Simulation summary

crystal & space group & functional & onset of direct absorption at 1 per μm [eV] & calculated onset above band gap [eV] & onset of direct absorption at 10 per μm [eV] & direct absorption at 589 nm [per μm] & efficiency of an ideal solar cell 0.5 μm thick by direct absorption [%] \\
\hline
KMn(SeO$_{4}$)$_{2}$ & P$\bar{1}$ & r2SCAN shifted to the HSE06 gap & 3.16 & 0.02 & 3.19 & 0.00 & 2.1 \\
LaYH$_{2}$Cl$_{4}$ & P$\bar{6}$m2 & r2SCAN+rVV10 shifted to the HSE06 gap & 5.30 & 0.05 & 5.67 & 0.00 & 0.0 \\
KTlMgF$_{4}$ & I4mm & r2SCAN shifted to the HSE06 gap & 5.13 & 0.00 & 5.14 & 0.00 & 0.0 \\
Ac$_{2}$ScVO$_{6}$ & P2$_{1}$/c & r2SCAN+U shifted to the HSE06 gap & 3.10 & 0.33 & 4.87 & 0.00 & 2.5 \\
NaMoSi$_{2}$O$_{6}$ & C2/c & r2SCAN+U shifted to the HSE06 gap & 4.24 & 0.48 & 6.06 & 0.00 & 0.0 \\
rubidium calcium niobate (RbCa$_{2}$Nb$_{3}$O$_{10}$) & P4/mmm & r2SCAN shifted to the HSE06 gap & 4.22 & 1.21 & 5.15 & 0.00 & 0.0 \\
CmP$_{3}$O$_{9}$·3H$_{2}$O & P$\bar{6}$ & r2SCAN shifted to the HSE06 gap & 7.34 & 0.29 & 9.06 & 0.00 & 0.0 \\
alpha-magnesium hydride & - & r2SCAN shifted to the HSE06 gap & 5.78 & 0.94 & 5.96 & 0.00 & 0.0 \\